amorphous oxide of Ga and Zn in the atomic ratio 2:1, O atom (bonded to 2 Ga and 1 Zn; 3.05 Å from the defect) at an O vacancy (charge +2; the missing O was bonded to 2 Ga and 1 Zn; nearest metals Zn at 2.6 Å, Zn at 3.0 Å, Ga at 3.1 Å, Ga at 3.2 Å and Ga at 3.6 Å)
functional: DFT-r2SCAN
remark: such values missed their lab check; a learned potential made the glass
¹⁷O quadrupole coupling constant (C_Q): 4.87 MHz
EFG asymmetry parameter η: 0.35

amorphous phase of In-Ga-Zn-O with 3:1:1 cation stoichiometry, O atom (bonded to 4 In; to 3 In without the defect; 2.61 Å from the defect) at interstitial H (charge -1; as H on metal; nearest metals Ga at 1.8 Å, In at 1.9 Å, Zn at 3.0 Å, In at 3.4 Å and In at 3.4 Å)
functional: DFT-r2SCAN
remark: such values missed their lab check; a learned potential made the glass; usually not the lowest form at this charge; the sign means little, as η is near 1
¹⁷O quadrupole coupling constant (C_Q): -2.96 MHz
EFG asymmetry parameter η: 0.95